Calculated properties

## molybdenum boride Mo3B2 (space group No. 127)
r2SCAN meta-GGA results
DOS within ~0.2 eV of EF: 0.466 states/eV per atom

## Ru3Co2 (space group I4/mmm), +1.2% uniaxial strain along [001]
DFT-LDA results
DOS within ~0.2 eV of EF: 1.273 states/eV per atom
degree of spin polarisation around EF: -8.18 %
maximum atom-resolved spin moment: 0.971 μB
E_MCA (positive: easy axis, negative: easy plane): -0.016 meV per atom
MAE per unit volume (positive for easy-axis anisotropy): -0.208 MJ/m³
atomic orbital magnetic moment (most magnetic element): 0.042 μB